First-principles data

Calculations on Lu$_2$Hf$_2$O$_7$ in C2/m, #12 with HSE06 hybrid DFT yield a theoretical smallest valence-to-conduction band gap at the same k-point of 6.014 eV and a median optical transition energy of 10.98 eV.
With TM, we obtain for Co$_{10}$CuPd in P$\bar{6}$m2, #187 a magnetic moment of 1.42 μB per atom.
With optB88-vdW, we obtain for Cu$_2$GeS$_3$ in Imm2, #44 (+4.5% isotropic strain within the (100) plane) a density of electronic states g(E) within roughly 0.2 eV on either side of the Fermi level of 0.066 states/eV per atom.
Calculations on La2STeH2 in P-3m1 with MS1 yield an enthalpy of formation of -1.55 eV per atom.
With MGGAC, we obtain for HgSnSe in P2$_1$/m, #11 (keeping the HgGeSe lattice) a density of electronic states g(E) within roughly 0.2 eV on either side of the Fermi level of 0.199 states/eV per atom.
Calculations on Au$_3$TeO$_3$F$_3$ in R3, #146 with r2SCAN meta-GGA yield a mean atomic volume of 16.3 Å^3/atom.
Calculations on Ti3Zn5 in Pmmm with DFT (PBEsol) yield a density of electronic states g(E) within roughly 0.2 eV on either side of the Fermi level of 0.846 states/eV per atom, a near-E$_F$ spin polarization of -6.98 % and a maximum atom-resolved spin moment of 0.180 Bohr magnetons.
With r2SCAN meta-GGA, we obtain for Pb$_3$Si$_{13}$ in R3m, #160 (P = 2 GPa) a relative volume change of -2.585 %.
Calculations on MnMoP2 in P63/mmc with PET-OMat-S (machine-learned potential) yield an arithmetic mean of the Voigt and Reuss shear moduli of 107.8 GPa, an E$_{VRH}$ of 266.2 GPa, a C$_{11}$ of 232.5 GPa, a C$_{12}$ of 77.15 GPa, a C$_{13}$ of 148.4 GPa and a C$_{33}$ of 406.7 GPa.
Calculations on Ni$_2$MnFe in Pmmm, #47 with DFT (PBEsol) (remark: doubtful) yield a magnetic moment of 1.08 μB per atom.
Calculations on AlGa$_2$N$_2$P in Imm2, #44 with SevenNet-l3i5 (machine-learned potential) yield a softest optical mode frequency at q = 0 (negative if unstable) of 133.0 cm-1.
Calculations on Sn$_2$ZrO$_4$ in P4$_2$/mbc, #135 with HSE06 hybrid DFT yield a mean atomic volume of 17.5 Å^3/atom.